First-principles data

* trigonal ZrSnS₂Se₂ in P3m1, [11̄00] axis strained uniaxially by +1%: PBE+D3(BJ) calculated bandgap energy 0.46 eV
* GeS, sheet, +0.5% biaxial strain in its plane: GGA-PBE (remark: without LO-TO splitting) maximum zone-center phonon frequency (no LO-TO splitting) 336 1/cm
* Ni3Pt in R-3m: MACE-MPA-0 (machine-learned potential) ΔEf 0.03 eV atom⁻¹
* trigonal Ni₃Ag₂Cu₃In₄ in P3m1: GGA-PBEsol unit-cell parameter a 4.366 Å, c-axis lattice parameter 10.96 Å, mass per unit volume 9.565 g cm⁻³, mean nearest-neighbour (NN) spacing 2.579 Å
* rhombohedral RuBiFe₂O₆ in R3: GGA-PBEsol (remark: doubtful) net magnetization 0.10 μB/atom
* orthorhombic HfZrW₃Ti₃Si₈ in Pmm2: GGA-PBE unit-cell parameter a 3.136 Å, b 8.075 Å, c-axis lattice parameter 9.933 Å, mass per unit volume 7.852 g cm⁻³, mean nearest-neighbour (NN) spacing 2.624 Å, shortest Zr nearest-neighbour distance 2.743 Å
* rhombohedral ordered In₀.₈Al₀.₂Sb in R3m: r²SCAN effective mass of electrons 0.02 m₀
* rhombohedral ordered In₀.₇₅Al₀.₂₅P in R3m, +1% isotropic strain within the (0001) plane: GGA-PBEsol (remark: doubtful) average high-frequency dielectric constant 10.62, isotropically averaged refractive index n(λ → ∞) 3.258